[HSE06//r2SCAN+rVV10] single Os adatom on clean GaN(10-10) (remark: the same calculation in r2SCAN+rVV10 missed its lab check on barriers; the adatom is metastable, as it's lower once it enters or rearranges the surface; it may sink or react before it hops; the program warned about an electronic state; assumes that the spin changes freely along the path; functionals disagree on its spin): lowest-barrier direction's hop activation energy = 0.658 eV
[RPBE] adsorbed Bi monomer on clean TaN(100) (cubic, distorted) (remark: the same calculation in r2SCAN+rVV10 missed its lab check on barriers; a soft, vacancy-free slab, unlike the real crystal): lowest-barrier direction's hop activation energy = 0.289 eV
[PBEsol] a single Sb adatom on Rh(111) (remark: the same calculation in r2SCAN+rVV10 missed its lab check on barriers): lowest-barrier direction's hop activation energy = 0.214 eV
[PBEsol] rhodium adatom on silver (111) (remark: the same calculation in r2SCAN+rVV10 missed its lab check on barriers): lowest-barrier direction's hop activation energy = 0.050 eV
[r2SCAN+rVV10] single W adatom on W(110) with a 3:1 W:Zr mixed surface layer (remark: not checked against measurements; the added element's arrangement is assumed): lowest-barrier direction's hop activation energy = 2.528 eV
[r2SCAN+rVV10] sodium adatom on copper (111) (remark: this method missed its lab check on barriers; a barrier under about 0.01 eV isn't resolved): lowest-barrier direction's hop activation energy = 0.006 eV
[r2SCAN+rVV10] isolated Al adatom on Mo(110) under 1.5% biaxial compressive strain (remark: not checked against measurements): lowest-barrier direction's hop activation energy = 0.496 eV
[RPBE] osmium adatom on aluminum (111) (remark: the same calculation in r2SCAN+rVV10 missed its lab check on barriers; it's partly embedded in the top layer): lowest-barrier direction's hop activation energy = 0.512 eV, activation energy for adatom exchange with a surface atom = 0.012 eV
[HSE06//r2SCAN+rVV10] a single Co adatom on monolayer WS2 under 1.5% of biaxial tension (remark: the same calculation in r2SCAN+rVV10 missed its lab check on barriers): lowest-barrier direction's hop activation energy = 0.664 eV
[r2SCAN+rVV10] individual W adatom on Ru(0001) in the presence of 0.25 ML of coadsorbed O (remark: not checked against measurements; the adatom is metastable, as it's lower once it enters or rearranges the surface; it may sink or react before it hops; the slab's magnetism may be an artefact; the added element's arrangement is assumed): lowest-barrier direction's hop activation energy = 1.484 eV
[r2SCAN+rVV10 in VASP] a single In adatom on monolayer 1T-HfS2 (remark: this method missed its lab check on barriers; may depend on the cell and k-mesh): lowest-barrier direction's hop activation energy = 0.107 eV
[PBEsol] chromium adatom on rhenium (0001) (remark: the same calculation in r2SCAN+rVV10 missed its lab check on barriers; functionals disagree on its spin): lowest-barrier direction's hop activation energy = 0.159 eV